When SiH₃SiHSiH₃ on silicon-terminated tetragonal MoSi₂(112) with a pre-existing CO coverage of 9.7 per nm² (1.24 nm² cell) is calculated with rev-vdW-DF2 (remark: the surface itself rearranges; the layer rearranges into a lower form than its reference; the layer has a lower arrangement that the search missed; may include a further rebuilding of the surface), the shortest bond between an Si atom of the adsorbate and an Si atom of the surface is 2.38 Å, the longest silicon-hydrogen bond length in the adsorbate is 1.51 Å and the r(Si–Si) within the adsorbate is 2.35 Å.
When atomic Si adsorbed on Si-terminated NbSi2(10-12) precovered with 3.9 N per nm² (1.53 nm² cell) is calculated with rev-vdW-DF2 (remark: the surface itself rearranges; the layer rearranges into a lower form than its reference; the search may have missed a lower arrangement of the layer), the shortest bond between an Si atom of the adsorbate and an Si atom of the surface is 2.32 Å and the nearest surface Nb distance from adsorbate Si is 2.96 Å.
When adsorbed SiH₃SiH₂SiH₂ on the silicon-terminated (101̄2) surface of TaSi₂ already bearing 7.9 CH₃ per square nanometer (1.53 nm² cell) is calculated with rev-vdW-DF2 (remark: the surface itself rearranges; the layer rearranges into a higher form than its reference, and a lower one may exist; the layer has a lower arrangement that the search missed), the shortest bond between an Si atom of the adsorbate and an Si atom of the surface is 2.29 Å, the nearest surface Ta distance from adsorbate Si is 2.79 Å, the nearest surface Ta distance from adsorbate H is 1.96 Å, the longest silicon-hydrogen bond length in the adsorbate is 1.62 Å and the r(Si–Si) within the adsorbate is 2.35 Å.
We ran rev-vdW-DF2 on SiH₂Cl on the Si-terminated (110) surface of Mo₃Si precovered with 7.4 Br/nm² (1.35 nm² cell) and found that its shortest bond between an Si atom of the adsorbate and an Si atom of the surface is 2.49 Å, its nearest surface Mo distance from adsorbate Si is 2.53 Å, its nearest surface Mo distance from adsorbate H is 1.83 Å, its longest silicon-hydrogen bond length in the adsorbate is 1.65 Å and its adsorbate Si–Cl bond length is 2.05 Å.